amorphous InGaZnO_x (In/Ga/Zn molar ratio 5/1/6), O atom (bonded to 2 In and 2 Zn; 3.64 Å from the defect) (the lower in coupling of 2 such) at an O vacancy with one H 3.2 Å away (charge -1; as H on metal; the missing O was bonded to 1 In, 1 Ga and 1 Zn; the metals nearest to the vacant site are In at 1.7 Å, In at 2.0 Å, In at 2.3 Å, Zn at 2.3 Å and Zn at 3.7 Å)
functional: HSE06 on r²SCAN geometries
remark: such values missed their lab check; a learned potential made the glass; the structure isn't a minimum in HSE06; metals trap two of the electrons, and in HSE06 such forms are almost never as stable as charge +1
quadrupole coupling C_Q of ¹⁷O: -3.54 MHz

a-In-Zn-O (cation ratio In:Zn = 5:1), O atom (bonded to 4 In and 1 Zn at 2.05 to 2.37 Å), defect-free, quenched sample 4
functional: r²SCAN with semicore states
remark: such values missed their lab check; a learned potential made the glass; the sign means little, as η is near 1
quadrupole coupling C_Q of ¹⁷O: -1.76 MHz

a-In-Ga-O (cation ratio In:Ga = 1:5), O atom (bonded to 3 Ga; 3.68 Å from the defect) at an O vacancy with one H 2.9 Å away (charge -1; as H on metal; the missing O was bonded to 4 Ga; the metals nearest to the vacant site are Ga at 1.4 Å, Ga at 1.5 Å, Ga at 2.4 Å, Ga at 3.5 Å and Ga at 3.8 Å)
functional: DFT-r2SCAN
remark: such values missed their lab check; a learned potential made the glass; metals trap two of the electrons, and in HSE06 such forms are almost never as stable as charge +1
quadrupole coupling C_Q of ¹⁷O: 6.64 MHz
field-gradient asymmetry η: 0.29

amorphous InGaZnO_x (In/Ga/Zn molar ratio 3/1/2), O atom (bonded to 2 In, 1 Ga and 1 Zn; 3.43 Å from the defect) at an O vacancy (charge +2; the missing O was bonded to 4 In; nearest metals In at 2.3 Å, In at 2.4 Å, In at 2.5 Å, In at 2.6 Å and Ga at 3.5 Å)
functional: LAK on r²SCAN geometries
remark: such values missed their lab check; a learned potential made the glass
quadrupole coupling C_Q of ¹⁷O: 2.31 MHz

a-Ga-Zn-O (cation ratio Ga:Zn = 2:1), O atom (bonded to 2 Ga and 1 Zn; 2.54 Å from the defect) at an O vacancy with one H 3.5 Å away (charge -1; as H on metal; the missing O was bonded to 2 Ga and 1 Zn; the metals nearest to the vacant site are Ga at 1.3 Å, Ga at 1.8 Å, Zn at 2.1 Å, Ga at 3.2 Å and Ga at 3.5 Å)
functional: LAK on r²SCAN geometries
remark: such values missed their lab check; a learned potential made the glass; metals trap two of the electrons
quadrupole coupling C_Q of ¹⁷O: 4.01 MHz

amorphous InGaZnO_x (In/Ga/Zn molar ratio 2/3/1), O atom (neighbours Ga at 1.84 Å (which has 4 O), In at 2.02 Å (4 O), In at 2.08 Å (5 O); 2.44 Å from the defect) at an O vacancy holding one H (charge +1; as H on metal; the missing O was bonded to 3 In and 1 Ga; nearest metals In at 2.3 Å, In at 2.4 Å, Ga at 2.4 Å, In at 2.5 Å and Ga at 2.8 Å)
functional: LAK on r²SCAN geometries
remark: such values missed their lab check; a learned potential made the glass
quadrupole coupling C_Q of ¹⁷O: 4.57 MHz
field-gradient asymmetry η: 0.28

a-In-Zn-O (cation ratio In:Zn = 1:5), O atom (bonded to 4 Zn at 1.94 to 2.00 Å) (the highest in coupling of 3 such), defect-free, quenched sample 3
functional: LAK on r²SCAN geometries
remark: such values missed their lab check; a learned potential made the glass
quadrupole coupling C_Q of ¹⁷O: 2.73 MHz

amorphous InGaZnO_x (In/Ga/Zn molar ratio 1/3/2), O atom (bonded to 2 Ga and 1 Zn; to 3 Ga and 1 Zn without the defect; 3.20 Å from the defect) at an O vacancy with one H 2.5 Å away (charge -1; as H on metal; the missing O was bonded to 2 In, 1 Ga and 1 Zn; the metals nearest to the vacant site are In at 1.8 Å, In at 1.9 Å, Ga at 2.3 Å, Zn at 2.5 Å and Zn at 3.7 Å)
functional: HSE06 on r²SCAN geometries
remark: such values missed their lab check; a learned potential made the glass; metals trap two of the electrons, and in HSE06 such forms are almost never as stable as charge +1
quadrupole coupling C_Q of ¹⁷O: -4.14 MHz

amorphous InGaZnO_x (In/Ga/Zn molar ratio 1/4/1), O atom (bonded to 1 In, 1 Ga and 1 Zn; 3.35 Å from the defect) at an O vacancy holding two H (charge 0; as two H on metals; the missing O was bonded to 1 In, 1 Ga and 2 Zn; nearest metals Zn at 1.9 Å, Zn at 2.0 Å, In at 2.2 Å, Ga at 2.3 Å and Ga at 3.6 Å)
functional: DFT-r2SCAN
remark: such values missed their lab check; a learned potential made the glass; includes a lasting rearrangement of the glass
quadrupole coupling C_Q of ¹⁷O: 5.81 MHz
field-gradient asymmetry η: 0.25

amorphous InGaZnO_x (In/Ga/Zn molar ratio 2/1/2), O atom (bonded to 1 In and 3 Zn; 3.55 Å from the defect) at an O vacancy with one H 2.2 Å away (charge -1; as H on metal; the missing O was bonded to 3 In and 1 Ga; the metals nearest to the vacant site are Ga at 1.6 Å, In at 2.2 Å, In at 2.5 Å, In at 2.5 Å and Ga at 3.4 Å)
functional: LAK on r²SCAN geometries
remark: such values missed their lab check; a learned potential made the glass; it may ionize in a larger cell; metals trap two of the electrons, and in HSE06 such forms are almost never as stable as charge +1; the sign means little, as η is near 1
quadrupole coupling C_Q of ¹⁷O: 2.32 MHz

amorphous InGaZnO_x (In/Ga/Zn molar ratio 2/1/3), O atom (bonded to 1 In and 2 Ga; 2.65 Å from the defect) at an O vacancy holding two H (charge +2; as one H on metal and a hydroxyl; the missing O was bonded to 1 Ga and 3 Zn; nearest metals Zn at 1.9 Å, Zn at 2.0 Å, Zn at 2.3 Å, Ga at 3.1 Å and Zn at 3.4 Å)
functional: LAK on r²SCAN geometries
remark: such values missed their lab check; a learned potential made the glass
quadrupole coupling C_Q of ¹⁷O: 4.81 MHz

a-Ga-Zn-O (cation ratio Ga:Zn = 1:1), O atom (bonded to 2 Ga and 1 Zn; 3.29 Å from the defect) at an O vacancy holding one H (charge +1; as H on metal; the missing O was bonded to 2 Ga and 1 Zn; nearest metals Ga at 1.8 Å, Zn at 2.1 Å, Ga at 2.8 Å, Zn at 2.9 Å and Ga at 3.2 Å)
functional: DFT-r2SCAN
remark: such values missed their lab check; a learned potential made the glass
quadrupole coupling C_Q of ¹⁷O: 4.62 MHz
field-gradient asymmetry η: 0.41

a-In-Ga-O (cation ratio In:Ga = 1:1), O atom (bonded to 2 In and 1 Ga; 2.88 Å from the defect) at an O vacancy holding two H (charge 0; as two H on metals; the missing O was bonded to 2 In and 2 Ga; nearest metals Ga at 2.2 Å, Ga at 2.2 Å, In at 2.3 Å, In at 2.8 Å and In at 3.4 Å)
functional: DFT-r2SCAN
remark: such values missed their lab check; a learned potential made the glass
quadrupole coupling C_Q of ¹⁷O: 6.17 MHz
field-gradient asymmetry η: 0.17

a-Ga-Zn-O (cation ratio Ga:Zn = 1:5), O atom (bonded to 4 Zn; 2.80 Å from the defect) at an O vacancy with one H 2.4 Å away (charge -1; as H on metal; the missing O was bonded to 4 Zn; the metals nearest to the vacant site are Zn at 1.6 Å, Zn at 1.6 Å, Zn at 1.8 Å, Zn at 2.3 Å and Zn at 3.2 Å)
functional: HSE06 on r²SCAN geometries
remark: such values missed their lab check; a learned potential made the glass; the structure isn't a minimum in HSE06; it may ionize in a larger cell; metals trap two of the electrons, and in HSE06 such forms are almost never as stable as charge +1
quadrupole coupling C_Q of ¹⁷O: -2.31 MHz

a-In-Ga-O (cation ratio In:Ga = 2:1), O atom (bonded to 3 In and 1 Ga; 3.31 Å from the defect) at interstitial H (charge -1; as a hydroxyl; nearest metals In at 2.8 Å, In at 2.9 Å, Ga at 2.9 Å, In at 3.0 Å and In at 3.1 Å)
functional: DFT-r2SCAN
remark: such values missed their lab check; a learned potential made the glass; metals trap two of the electrons, and in HSE06 such forms are almost never as stable as charge +1; includes a lasting rearrangement of the glass
quadrupole coupling C_Q of ¹⁷O: 2.89 MHz
field-gradient asymmetry η: 0.43

a-In-Ga-O (cation ratio In:Ga = 3:1), O atom (bonded to 2 In and 2 Ga; 2.56 Å from the defect) at an O vacancy holding one H (charge -1; as H on metal; the missing O was bonded to 3 In and 1 Ga; nearest metals In at 1.9 Å, In at 2.0 Å, Ga at 2.1 Å, In at 2.7 Å and Ga at 3.7 Å)
functional: LAK on r²SCAN geometries
remark: such values missed their lab check; a learned potential made the glass; it may ionize in a larger cell; metals trap two of the electrons, and in HSE06 such forms are almost never as stable as charge +1
quadrupole coupling C_Q of ¹⁷O: 1.88 MHz